Computed values

## Al1 As1 In2 Sb2 (P3m1), under biaxial strain of +2% in the (0001) plane
DFT (r2SCAN) results
a-axis length: 4.532 angstrom
cell parameter along the c axis: 10.77 angstrom
volumetric mass density: 4.986 g/cm3
average distance from each atom to its closest neighbor: 2.684 angstrom
shortest Al nearest-neighbour distance: 2.670 angstrom
first-shell Al bond distance (max.): 2.739 angstrom